formula; symmetry; system; functional; result
AgCuZnSiS4; #82; -; DFT (PBEsol); formation energy -0.53 eV/atom
VMoNi8; #83; +0.8% uniaxial strain along [100]; r2SCAN meta-GGA; "lattice constant c 3.474 Å; density 9.240 g/cm³; mean distance to the nearest neighbour 2.472 Å; shortest distance from Ni to its first shell of neighbours 2.462 Å; longest distance from Ni to its first shell of neighbours 2.561 Å; mean transverse strain -0.295 %"
TaRuFeAl; F-43m; -; MACE-MPA-0 (machine-learned potential); bulk modulus 264 GPa
Au3Ag4; #71; +1.5% uniaxial strain along [100]; EAM (force field); volume 16.8 Å³/atom
PtCuAl6; #123; at 6 GPa; r2SCAN meta-GGA; change in volume -4.524 %
Ta8Nb3; #12; at 4.5 GPa; DFT (PBEsol); theoretical band gap 0.00 eV
ZrPdPb; F-43m; on the lattice of TiPdPb; r2SCAN meta-GGA; "Poisson's ratio (Hill average) 0.334; longitudinal speed of sound in a polycrystal 4.844 km/s; transverse speed of sound in a polycrystal 2.416 km/s; elastic Debye temperature 294.8 K"
SrMoS4; #141; +1.5% biaxial strain in the (001) plane; r2SCAN meta-GGA; volume 29.8 Å³/atom